Computed values

With r²SCAN+U, we obtain for NaGdTi2O6 (Pmn21, no. 31) (remark: the magnetic order is undecided) a magnetization M of 0.70 μB/atom.

With r2SCAN meta-GGA, we obtain for Pb11Ta5O26 (C2/m) an average volume per atom of 14.9 Å³ per atom.

With r2SCAN meta-GGA, we obtain for W4Mo3 (I4/mmm, no. 139) a magnetization M of 0.00 μB/atom.

With r2SCAN meta-GGA, we obtain for Rb2Sb4S7 (P21/c) a clamped-ion dielectric permittivity ε(∞) of 7.30.

With linear response in r²SCAN, we obtain for Ti2ZnN MAX phase an electron-phonon coupling strength of 0.46.

With r²SCAN+rVV10, we obtain for SbSe (P-3m1, no. 164) a K0 of 34 GPa.

With r2SCAN meta-GGA, we obtain for Mg2Fe3Al (R-3m, no. 166) a formation enthalpy of 0.02 eV/atom.

With r²SCAN+rVV10, we obtain for Ag2MgSiSe4 (I-4) a LTC in the direction of easiest heat flow at 300 K from the phonon Boltzmann equation at the r2SCAN level of 0.46 W m-1 K-1.

Calculations on SbSiTe3 (R-3) (temperature: 600, bands: hse06, carriers: electrons, doping: 19) with strained cells' levels (r²SCAN, without spin-orbit coupling) yield a deformation potential Ξ of the conduction band of 4.6 eV.

Calculations on BaMg4Si2 (Cmmm, no. 65) with Meep, on r²SCAN yield an extinction ratio of the wire grid at 193 nm of 3.7 dB and a transmission of the wire grid at 193 nm of 22 %.

With r²SCAN+D4, we obtain for LiZrAs (P4/nmm, no. 129) a shear modulus μ of 60 GPa and a Young modulus of 149 GPa.

With DFT (PBEsol), we obtain for Zr4TaC4 (I4/m, no. 87) a mass density of 8.02 g cm⁻³ and a N(EF) of 0.54 per eV per atom.

Calculations on KPb (I41/acd, no. 142) with derived from AMSET without the carriers' screening of phonons (r²SCAN's bands fitted to HSE06's, with spin-orbit coupling), and from the phonons' Boltzmann equation (r²SCAN) yield a dimensionless figure of merit at 600 K, optimized over hole concentration, with the phonon thermal conductivity scaled from 300 K of 0.593.

With optB86b-vdW, we obtain for Sr2H2Te (I4/mmm, no. 139) a magnetization M of 0.00 μB/atom.

With r²SCAN+rVV10, we obtain for a (001) slab of TiSCl (Pmmn, no. 59) a WF of 5.55 eV.

Calculations on Ti4AlBN2 (P63/mmc, no. 194) with r2SCAN meta-GGA yield a formation enthalpy of -1.26 eV/atom.

Calculations on the (001) surface of Ag2MgSiSeS3 (Cm) with r2SCAN meta-GGA (remark: may be polar) yield a γ_surf of 1.03 J/m^2.

As measured, Al2TiO5 (Cmcm) has a thermal conductivity of 2 W/(m K). With Boltzmann equation in r²SCAN, we obtain for β-Al2TiO5 (Cmcm) a wave-like tunneling fraction of the lattice thermal conductivity at 300 K from the Boltzmann transport equation with r2SCAN of 6.80 %, a κL,max/κL,min at 300 K (r2SCAN, BTE) of 1.17, a lowest directional κL at 300 K (r2SCAN, phonon BTE) of 11.27 W m-1 K-1, a r2SCAN Boltzmann-equation mean phonon linewidth relative to frequency at 300 K of 2.40 %, a r2SCAN BTE lattice thermal conductivity at 300 K, averaged over x, y and z of 12.29 W m-1 K-1 and a direction-averaged κL (r2SCAN, 300 K, 20 nm grains) of 4.68 W m-1 K-1.

Calculations on the (10-12) surface of BaCa2P2 (P-3m1) with r2SCAN meta-GGA yield a γ_surf of 0.62 J/m^2.

Experimentally, Mo3Os (Pm-3n) has a density of 13.1 g/cm³ (approximate). Calculations on Cr3Si-type Mo3Os with r2SCAN meta-GGA yield a mass density of 12.94 g cm⁻³, an energy relative to competing phases of 26 meV per atom, an atomisation energy per atom of 6.24 eV/atom and a N(EF) of 0.91 per eV per atom.

Calculations on half-Heusler MgAuSn with r2SCAN meta-GGA yield a mass density of 8.47 g cm⁻³, an energy relative to competing phases of -61 meV per atom, an atomisation energy per atom of 3.25 eV/atom and a N(EF) of 0.33 per eV per atom.

Calculations on CsCuO2 (Cmcm, no. 63) with HSE06 hybrid DFT yield a magnetization M of 0.00 μB/atom.

Calculations on a (11-20) slab of HoBiS3 (R3c, no. 161) with r2SCAN meta-GGA yield a γ_surf of 0.63 J/m^2.

Calculations on La2TiO5 (Cmcm, no. 63) with HSE06 hybrid DFT yield a formation enthalpy of -3.51 eV/atom.